crystal; space group; case; theory; result
tetragonal WNbMoAl; P4mm, No. 99; -; LAK; density of states within about 0.2 eV of the Fermi energy 0.650 states/eV per atom
CaIr3B; Pm-3m; -; optPBE-vdW; computed bandgap 0.00 eV
orthorhombic Ba₂InAlO₅; Imma, No. 74; -; MACE-MPA-0 (machine-learned potential); minimum optical phonon frequency ω_min at the Γ point (imaginary modes negative) 73.12 cm⁻¹
trigonal CsGaNH; P3m1, No. 156; -; r2SCAN; "calculated density 5.459 g/cm^3; average nearest-neighbor distance 2.043 Å; cell parameter a 3.389 Å; c-axis length 6.657 Å; mean distance d_avg of the 3 nearest atoms from the N site 2.044 Å"
Al5N4As; I-4m2; -; N12; average volume per atom 11.9 Å³ per atom
MgTiCu4; F-43m; on the lattice of MgHfCu4; PBEsol; computed bandgap 0.00 eV
tetragonal BaCdGaGe₂; I4̄m2, No. 119; -; r2SCAN; ρ_0 × λ (∥ c) 64.97 10⁻¹⁶ Ω m²
orthorhombic ordered CsMg₀.₅Zn₀.₅As₀.₇₅P₀.₂₅; Fmm2, No. 42; -; PBEsol; bulk modulus 19 GPa
orthorhombic ordered AlP₀.₅As₀.₂₅Sb₀.₂₅; Amm2, No. 38; biaxially strained by -0.75% in the (001) plane; PBEsol; "minimum optical phonon frequency ω_min at the Γ point (imaginary modes negative) 51.38 cm⁻¹; κ_l,avg (300 K) 29.67 W/mK; average κ_L at 300 K (isotopically pure) 30.11 W/mK"
rhombohedral ordered Sn₀.₃₇₅Si₀.₆₂₅; R3m, No. 160; external pressure of 8 GPa; BLYP; average volume per atom 24.5 Å³ per atom
hexagonal AuLaO₂; P6₃/mmc, No. 194; -; MACE-MPA-0 (machine-learned potential); formation energy per atom -1.92 eV atom⁻¹
rhombohedral Ba₂IrCu; R3m, No. 160; external pressure of 1 GPa; r2SCAN; "cell parameter a 4.356 Å; c-axis length 24.66 Å; calculated density 6.520 g/cm^3; average nearest-neighbor distance 2.869 Å; d_min(Ba–first shell) 3.224 Å; longest Ba bond length in the first coordination shell 3.226 Å"